Calculated properties

Task: estimate the r2SCAN+U result for the (11-1) facet of TiVO4 (titanium vanadium oxide) in P2_1/c (top layer O, then TiVO2).
Answer: energy of filled surface states above the top of the valence band 0.55 eV and mean of the two principal surface stresses (tension positive) 0.8 N/m

Q: What does hybrid DFT (HSE06) give for O_F-v_Ca in calcium fluoride in Fm-3m (remark: O_F–v_Ca can rearrange into a lower defect)?
A: The pair binding energy (EF = Ev + Eg/2, energy cost of separating the pair) is -0.28 eV.

Q: What does r2SCAN+rVV10 give for a C14H14Cl2N4Pb(001) slab in P2/c (top layer Cl (out of CCl), then H, Pb, C, NH, CCl and H, from the bulk band edges)?
A: The conduction band minimum below the vacuum level is 4.33 eV.

Q: What does hybrid DFT (HSE06) give for the Au_In defect in indium gallium zinc oxide in R3m?
A: The ZPL of the conduction-band-to-defect transition (initial charge state +1) is 1.54 eV, the structural relaxation energy after a defect of charge +1 captures an electron is 1.26 eV, the mean phonon energy ħω for electron capture at q = +1 is 53 meV, the lower bound on the electron–phonon coupling strength (Huang–Rhys S) for electron capture at defect charge +1 is 23.7 and the classical energy barrier to non-radiative electron capture by the defect in charge state +1 is 0.02 eV.

Task: estimate the DFT (r2SCAN) result for the neutral v_O defect in Y2Si3O3N4 in P-42_1m (site 2c at 0 0.5 0.82, O-rich).
Answer: energy of formation with atoms fixed at their unrelaxed positions 6.37 eV and net moment change 0.0 μ_B

Q: What does DFT (r2SCAN) give for the (113) facet of La-Rh-In compound La2RhIn8 in P4/mmm (top layer 2 In, then LaIn)?
A: The surface energy γ is 0.84 J/m2.

Q: What does r2SCAN+U give for the (10-1) surface of Zn2Fe(PO4)2·4H2O in P21/c (ending in H over half a plane of H and H)?
A: The energy of filled surface states above the top of the valence band is 0.27 eV and the mean of the two principal surface stresses (tension positive) is 0.1 N/m.

Q: What does r2SCAN with HSE06 band edges give for Ce on Hf's site in monoclinic HfO2 in P21/c?
A: The ε(0/-1) − Ev is 3.72 eV and the Ec − ε(0/-1) is 1.97 eV.

Q: What does hybrid DFT (HSE06) give for C34H18O20Sr5 in P-1?
A: The calculated monolayer bandgap Eg is 4.86 eV.

Q: What does DFT (r2SCAN) give for the (110) surface of Ag2Mn3V3O12 in C2/c (ending in half a plane of Ag over 2 O)?
A: The vacuum work function is 5.32 eV.

Q: What does r2SCAN with HSE06 band edges give for the N_O defect in 2H delafossite cuprous aluminate (remark: further charges may be stable)?
A: The number of unpaired electrons in the 0 charge state is 1 and the number of unpaired electrons in the -1 charge state is 0.00.

Task: estimate the DFT (r2SCAN) result for Ba2CuF6 in I4/mmm.
Answer: net magnetization 0.00 Bohr magnetons per atom

Q: What does r2SCAN+rVV10 with HSE06 band edges give for the v_La defect in La-Mg-Bi compound LaMg3Bi3 in R-3 (in the growth that favours it most)?
A: The ΔEf(q = +1) with the Fermi energy at the VBM is 2.73 eV, the ΔEf(q = 0) with the Fermi energy at the VBM is 2.28 eV, the ΔEf(q = -1) with the Fermi energy at the VBM is 2.29 eV, the ΔEf(q = -2) with the Fermi energy at the VBM is 2.34 eV and the ΔEf(q = -3) with the Fermi energy at the VBM is 2.45 eV.

Q: What does r2SCAN+rVV10 with HSE06 band edges give for Pa on Sn's site in K3PaSn2S6 in C2/m (remark: further charges may be stable)?
A: The zero-phonon line energy E_ZPL for capture of a hole by the defect with charge 0 is 1.07 eV, the Franck–Condon shift for hole capture at charge 0 is 0.30 eV, the mean phonon energy ħω for hole capture at q = 0 is 29 meV, the lower bound to the Huang-Rhys S factor for hole capture at a centre in charge state 0 is 10.4, the classical hole capture barrier (q = 0) is 0.48 eV and the luminescence band maximum for radiative capture of a hole by the defect with charge 0 is 0.76 eV.

Task: estimate the DFT (r2SCAN) result for skutterudite LaRu4P12.
Answer: nearest-neighbour spacing d(P–P) 2.29 Å, first-neighbor distance r(Ru–P) 2.36 Å and first-neighbor distance r(La–P) 3.12 Å

Task: estimate the r2SCAN with HSE06 band edges result for interstitial H in Ru3Al2Si3 in P-1 (in the growth that favours it most).
Answer: defect formation enthalpy with the Fermi energy at midgap 1.70 eV

Task: estimate the hybrid DFT (HSE06) result for Cl_O-v_O in zinc(II) oxide.
Answer: ε(+3/+1) − Ev 1.19 eV and Ec − ε(+3/+1) 1.34 eV

Task: estimate the DFT (r2SCAN) result for the (10-10) facet of La-Ni-Ga compound La6NiGa2 in P-62m (top layer a half-occupied layer of La2Ni, then La).
Answer: mean of the two principal surface stresses (tension positive) 0.6 N/m

Task: estimate the r2SCAN with HSE06 band edges result for the v_Si defect in SrSi7N10 in Pc (site 2a at 0.84 0.4 0.59).
Answer: ZPL of the conduction-band-to-defect transition (initial charge state -3) 2.00 eV, structural relaxation energy after a defect of charge -3 captures an electron 0.84 eV, mean phonon energy ħω for electron capture at q = -3 74 meV, classical energy barrier to non-radiative electron capture by the defect in charge state -3 0.40 eV, luminescence band maximum for radiative capture of an electron by the defect with charge -3 1.16 eV and free-to-bound emission linewidth at 300 K (electron capture in charge state -3) 0.62 eV

Q: What does DFT (r2SCAN) give for the (10-10) facet of YbCuSi (ytterbium copper silicide) in P6_3/mmc (top layer a half-occupied layer of CuSi, then a half-occupied layer of CuSi and 2 Yb)?
A: The vacuum work function is 4.03 eV.

Q: What does DFT (r2SCAN) give for the neutral v_Sr defect in Sr-Ni-Zn compound SrNi4Zn8 in I4/mmm (Sr-rich)?
A: The energy of formation with atoms fixed at their unrelaxed positions is 2.44 eV and the net moment change is 0.0 μ_B.

Q: What does r2SCAN+rVV10 with HSE06 band edges give for the Zr_Pm defect in Cs3Pr2PmS6 (cesium praseodymium promethium sulfide) in C2/m (remark: further charges may be stable)?
A: The number of unpaired electrons outside 4f shells in charge state +1 is 0.00 and the number of unpaired electrons outside 4f shells in charge state 0 is 1.

Q: What does r2SCAN+rVV10 with HSE06 band edges give for the Mg_Ga defect in Bi3GaS6 (bismuth gallium sulfide) in Cmc2_1 (in the growth that favours it most)?
A: The ΔEf(q = +1) with the Fermi energy at the VBM is 0.16 eV and the ΔEf(q = -1) with the Fermi energy at the VBM is 1.90 eV.

Task: estimate the hybrid DFT (HSE06) result for a La6FeGe2S14(10-10) slab in P3 (top layer S, then S, La, GeS, LaS, S, La, S, S and Fe, from the bulk band edges).
Answer: conduction band minimum below the vacuum level 3.45 eV

Q: What does DFT (r2SCAN) give for a scandium oxysulfide(10-12) slab in P6_3/mmc (top layer Sc, then O, from the bulk band edges)?
A: The conduction band minimum below the vacuum level is 1.87 eV.

Q: What does r2SCAN+rVV10 give for a neutral Al vacancy in CuHg2AlSe4 in I-4 (Al-rich)?
A: The energy of formation with atoms fixed at their unrelaxed positions is 4.31 eV.

Task: estimate the DFT (r2SCAN) result for the (201) facet of Mg2PdO4 (magnesium palladium oxide) in Cmmm (top layer O, then Mg2PdO2).
Answer: shift of the outer O atoms toward the vacuum, relative to the slab midplane 0.18 Å

Q: What does DFT (r2SCAN) give for the (001) facet of EuPd2Si2 (europium palladium silicide) in I4/mmm (top layer a half-occupied layer of Eu, then Si)?
A: The surface energy γ is 1.41 J/m2.

Task: estimate the hybrid DFT (HSE06) result for the (001) facet of MgMo2O5 (magnesium molybdenum oxide) in Cmcm (top layer O, then Mo, from the bulk band edges).
Answer: conduction band minimum below the vacuum level 3.68 eV

Q: What does hybrid DFT (HSE06) give for a stannous sulfate(011) slab in P-1 (top layer Sn, then 2 O, from the bulk band edges)?
A: The conduction band minimum below the vacuum level is 1.00 eV.

Task: estimate the hybrid DFT (HSE06) result for a Ge4SeS3(001) slab in P-1 (top layer 2 Ge, then SeS, from the bulk band edges).
Answer: ionisation energy 5.07 eV

Q: What does r2SCAN+rVV10 give for C16H22N2O20P4Zn3 in P-1?
A: The calculated monolayer bandgap Eg is 3.10 eV and the calculated smallest direct gap of the isolated layer is 3.11 eV.